First-principles data

FeIrNi<sub>2</sub> (space group Pmm2, no. 25), +1.5% uniaxial strain along [010] by MACE-MPA-0 (machine-learned potential) -> energy difference ΔE with respect to the unstrained lattice 1.844 meV per atom, stress along the uniaxial loading direction (positive for tension) 3.248 GPa
rutile GeO2 (space group P42/mnm), +0.75% biaxial strain in the (001) plane by PBE -> energy difference ΔE with respect to the unstrained lattice 0.819 meV per atom, half-trace of the in-plane stress tensor (compression negative) 2.200 GPa
InGaO3 (space group R-3), -1.6% uniaxial strain along [1-100] by PBEsol -> energy difference ΔE with respect to the unstrained lattice 1.905 meV per atom, stress along the uniaxial loading direction (positive for tension) -3.388 GPa
Al4As3Sb (space group Cm), +4.5% biaxial strain in the (010) plane, other dimensions held by SevenNet-0+D3(BJ) (machine-learned potential) -> energy difference ΔE with respect to the unstrained lattice 43.14 meV per atom, half-trace of the in-plane stress tensor (compression negative) 5.776 GPa
periclase (magnesium oxide), +4.5% biaxial strain in the (111) plane by PBE -> energy difference ΔE with respect to the unstrained lattice 40.97 meV per atom, half-trace of the in-plane stress tensor (compression negative) 14.01 GPa
FePI (space group Pmn21), +2% uniaxial strain along [010] by PBEsol -> energy difference ΔE with respect to the unstrained lattice 1.842 meV per atom, stress along the uniaxial loading direction (positive for tension) 1.748 GPa
perovskite rubidium manganese fluoride (space group Pm-3m, no. 221), +2% biaxial strain in the (001) plane, other dimensions held by CHGNet 0.3.0 (machine-learned potential) -> energy difference ΔE with respect to the unstrained lattice 5.273 meV per atom, half-trace of the in-plane stress tensor (compression negative) 2.318 GPa
MnS<sub>2</sub> (manganese disulfide) (space group Pnnm, no. 58), +1.5% uniaxial strain along [100], other dimensions held by SevenNet-l3i5 (machine-learned potential) -> energy difference ΔE with respect to the unstrained lattice 2.132 meV per atom, stress along the uniaxial loading direction (positive for tension) 3.154 GPa
WMoO6 (space group P4/nmm), -1.5% biaxial strain in the (001) plane by PET-OMat-S (machine-learned potential) -> energy difference ΔE with respect to the unstrained lattice 8.227 meV per atom, half-trace of the in-plane stress tensor (compression negative) -6.029 GPa
CaZn3O4 (space group Amm2), -2% biaxial strain in the (010) plane by LDA -> energy difference ΔE with respect to the unstrained lattice 6.691 meV per atom, half-trace of the in-plane stress tensor (compression negative) -4.180 GPa
AgCuIn (space group Cm, no. 8), +3% biaxial strain in the (001) plane by r2SCAN (remark: doubtful) -> energy difference ΔE with respect to the unstrained lattice 4.730 meV per atom
In<sub>2</sub>O<sub>3</sub> (indium oxide) (space group R-3, no. 148), +3.6% shear strain between [0001] and [11-20] by MACE-MPA-0 (machine-learned potential) -> energy difference ΔE with respect to the unstrained lattice 2.550 meV per atom, shear stress σ<sub>s</sub> 1.615 GPa